Computed values

HSEsol gives the complex formed by a Sn dopant on a Ga site and a Zn dopant on a Ga site in monoclinic gallium(III) oxide (in its lowest form at each charge) (remark: not checked against measurements) a minimum principal component of the elastic dipole tensor for q = 0 (positive = expansive) of 9.8 eV, an intermediate eigenvalue of the elastic dipole tensor in charge state 0 (positive for lattice expansion) of 11.5 eV and a maximum eigenvalue of the elastic dipole tensor P_ij for q = 0 (positive = expansive) of 12.5 eV.
PBEsol ΔSCF on r2SCAN geometries gives Be on C's site next to S on C's site in C (Fd-3m) (charge 0, atom: C with 3 C at 1.51 to 1.52 Å and 1 Be at 1.61 Å, 1.6 Å from the defect) (remark: such values missed their lab check; one k-point can split like atoms by about 0.3 eV) a C 1s core-level binding energy shift from the defect-free crystal of -2.13 eV.